[r2SCAN+rVV10] CsCl-type ammonium fluoride: average Bader charge of N = -1.21 e, average Bader charge of H = 0.51 e, average Bader charge of F = -0.82 e
[r2SCAN] Sc3Ag4Ga2 (space group C2/m, #12): ΔHf = -0.3 eV per atom
[r2SCAN] Ni5Cu (space group Cmmm, #65): intraband plasma frequency = 5.96 eV, Fermi velocity vF (rms) = 3.54 ×10⁵ m/s, ρ·λ = 7.16 ×10⁻¹⁶ Ω m², lowest plasma frequency ωp = 5.81 eV, largest principal plasma frequency = 6.22 eV, product of bulk resistivity and mean free path (ρ0λ) along the optimal axis = 6.46 ×10⁻¹⁶ Ω m²
[r2SCAN] Eu2UO5 (space group C2/c): density of states at the Fermi level with spin-orbit coupling = 1.08 per eV per atom
[r2SCAN+rVV10] Rb2NaLuBr6 (space group Fm-3m, #225): Vzz at the Rb nucleus = 0.00 ×10²¹ V/m², Vzz at the Na nucleus = 0.00 ×10²¹ V/m², Vzz at the Lu nucleus = 0.00 ×10²¹ V/m², Vzz at the Br nucleus = 8.75 ×10²¹ V/m², electric field gradient asymmetry η at the bromine nucleus = 0.00, size of the Br NMR quadrupolar coupling CQ = 65.3 MHz
[r2SCAN+rVV10] CsBaZnBr5 (space group C2/c, #15): average volume per atom = 40 A^3/atom
[r2SCAN] Co2RhIr (space group I-4m2, #119): dNN(Co–Co) = 2.61 angstrom, NN Co–Ir separation = 2.61 angstrom, NN Co–Rh separation = 2.61 angstrom
[r2SCAN] Hf5Mn4Cu (space group P4/mmm): average Bader charge of Hf = 1.06 e, average Bader charge of Mn = -1.03 e, average Bader charge of Cu = -1.16 e
[HSE06] Ba3Zn5In2O11 (space group F-43m, #216): calculated minimum direct band gap = 3.40 eV, calculated Eg^SOC = 3.39 eV
[r2SCAN] Ba2NF (space group R-3m, #166): number of electrons in occupied 5p states per Ba atom = 5.9, Ba 5p-band center vs. VBM (occupied states) = -12.49 eV, number of electrons in occupied 2p states per N atom = 4.8, N 2p-band center vs. VBM (occupied states) = -0.36 eV, number of electrons in occupied 2p states per F atom = 5.7, F 2p-band center vs. VBM (occupied states) = -5.60 eV
[r2SCAN+U] CaFeSiO4·H2O (space group Cc, #9): ΔHf = -2.3 eV per atom
[r2SCAN] MoAl3 (space group C2/m, #12): absorption cross section per unit volume of a small sphere in water from 400 to 700 nm = 6.3 μm²/μm³, absorption cross section per unit volume of a small sphere in water from 700 to 1350 nm = 2.0 μm²/μm³